DFT results

With r2SCAN + Boltzmann transport with a constant mean free path, we obtain for skutterudite-type NiSb3 (r²SCAN geometry) (remark: this method missed its lab check) an ordinary weak-field Hall coefficient at 295 K (negative if electron-like) of -7.47 ×10⁻¹⁰ m³/C.
Calculations on Hf2Hg (I4/mmm) (r2SCAN structure) with LAK + Boltzmann transport with a constant relaxation time (remark: the same calculation in r2SCAN missed its lab check on Hall coefficients for a constant mean free path; the lattice has imaginary phonons at 295 K in one or more functionals; the mean Hall coefficient's sign depends on the scattering that is assumed) yield an ordinary weak-field Hall coefficient at 295 K (negative if electron-like) (field along a) of -1.63 ×10⁻¹⁰ m³/C, an ordinary weak-field Hall coefficient at 295 K (negative if electron-like) (field along c) of 0.964 ×10⁻¹⁰ m³/C and an ordinary weak-field Hall coefficient at 295 K (negative if electron-like) (averaged over directions) of -0.767 ×10⁻¹⁰ m³/C.
With HSE06 + Boltzmann transport with a constant relaxation time, we obtain for Zr3O (P6322) (r2SCAN structure) (remark: the same calculation in r2SCAN missed its lab check on Hall coefficients for a constant mean free path; a component's sign depends on the scattering that is assumed; so anisotropic that a polycrystal's value can lie far from the mean) an ordinary weak-field Hall coefficient at 295 K (negative if electron-like) (field along a) of -1.07 ×10⁻¹⁰ m³/C, an ordinary weak-field Hall coefficient at 295 K (negative if electron-like) (field along c) of 9.82 ×10⁻¹⁰ m³/C and an ordinary weak-field Hall coefficient at 295 K (negative if electron-like) (averaged over directions) of 2.56 ×10⁻¹⁰ m³/C.
Calculations on tantalum dihydride (Fm-3m) with RPBE + Boltzmann transport with electron-phonon scattering (remark: the same calculation in r2SCAN missed its lab check on Hall coefficients for a constant mean free path) yield an ordinary weak-field Hall coefficient at 295 K (negative if electron-like) of -2.25 ×10⁻¹⁰ m³/C and a phonon-limited Hall mobility at 295 K of 11 cm²/(V s).